DFT results

| compound | case | functional | remark | result |
|---|---|---|---|---|
| beta-Ga2O3 | complex of Ga-site Zr and O-site C, energetically preferred configuration in each charge state | DD-r2SCAN | not checked against measurements | lowest eigenvalue of the elastic dipole tensor in charge state -1, with the Fermi level at the VBM (positive for lattice expansion) 19.1 eV; middle of the three eigenvalues of the elastic dipole P, charge state q = -1, Fermi level pinned at the VBM, P > 0 for expansion 21.7 eV; largest eigenvalue of the defect force-dipole tensor at charge -1, with the Fermi level at the valence band edge (positive when the defect expands the lattice) 24.6 eV |
| 3C-SiC | Si-site Ag, energetically preferred configuration in each charge state | HSE06 | not checked against measurements | lowest eigenvalue of the elastic dipole tensor in charge state +1, with the Fermi level at the VBM (positive for lattice expansion) 6.6 eV; middle of the three eigenvalues of the elastic dipole P, charge state q = +1, Fermi level pinned at the VBM, P > 0 for expansion 14.1 eV; largest eigenvalue of the defect force-dipole tensor at charge +1, with the Fermi level at the valence band edge (positive when the defect expands the lattice) 14.1 eV |
| rutile SnO2 | complex of Sn-site Al and Sn-site Al, energetically preferred configuration in each charge state | HSEsol | the supercell may bias an open shell's anisotropy; not checked against measurements | algebraically smallest eigenvalue of P_ij, the elastic dipole tensor, in the 0 charge state (positive if the crystal expands) -25.0 eV; median of the three elastic dipole tensor eigenvalues for the defect with charge 0 (positive when the crystal tends to expand) -16.8 eV; largest eigenvalue of the defect force-dipole tensor at charge 0 (positive when the defect expands the lattice) -15.9 eV |
| m-ZrO2 | complex of Zr-site Ti and Zr-site Sr, energetically preferred configuration in each charge state | DD-r2SCAN | the pair may not be bound; the supercell may bias an open shell's anisotropy; not checked against measurements | lowest eigenvalue of the elastic dipole tensor in charge state -3, with the Fermi level at the VBM (positive for lattice expansion) 11.0 eV; middle of the three eigenvalues of the elastic dipole P, charge state q = -3, Fermi level pinned at the VBM, P > 0 for expansion 12.9 eV; largest eigenvalue of the defect force-dipole tensor at charge -3, with the Fermi level at the valence band edge (positive when the defect expands the lattice) 31.0 eV |